(001) Zn4CsAs3 surface (P4/mmm, #123) by r²SCAN+rVV10 → VBM depth below vacuum 1.4 eV
(10-2) SnGaInO5 surface (P2/m, #10) by r2SCAN → VBM depth below vacuum 7.4 eV
BiAlTeO6 (P312), (0001) surface by r2SCAN → VBM depth below vacuum 5.5 eV
(100) BeHg2Te3 surface (Cmc21, #36) by r2SCAN → VBM depth below vacuum 5.2 eV
(102) ordered Ga0.75Al0.25P surface (I-42m, #121) by r²SCAN+rVV10 → VBM depth below vacuum 5.7 eV
(112) ZnNd2BaO5 surface (I4/mcm, #140) by r2SCAN (remark: 4f levels left out) → VBM depth below vacuum 5.0 eV
wurtzite CdTe (P63mc), (10-10) surface by r²SCAN+rVV10 → VBM depth below vacuum 5.5 eV; vs observed: CdTe (F-43m): ionisation energy 5.7 eV
(11-1) tin(II) oxalate surface (C2/c, #15) by r²SCAN+rVV10 → VBM depth below vacuum 6.2 eV
(001) PtRb3O4 surface (I4/mmm, #139) by r2SCAN → VBM depth below vacuum 2.7 eV
Sr4ZrN4 (P-1), (011) surface by r2SCAN → VBM depth below vacuum 1.9 eV
(100) TlTeSe2 surface (P-1, #2) by r²SCAN+rVV10 → VBM depth below vacuum 4.7 eV
BeP2 (C2/c), (11-1) surface by r²SCAN+rVV10 → VBM depth below vacuum 5.2 eV
(101) Zn2GeSe4 surface (I-42m, #121) by r2SCAN → VBM depth below vacuum 6.0 eV
(001) Rb5Sb2P2 surface (C2/m, #12) by r2SCAN → VBM depth below vacuum 1.9 eV
(010) C8N2F4 surface (P212121, #19) by r²SCAN+rVV10 → VBM depth below vacuum 7.6 eV
(112) Fe3Sr2O8 surface (P-1, #2) by r2SCAN → VBM depth below vacuum 5.7 eV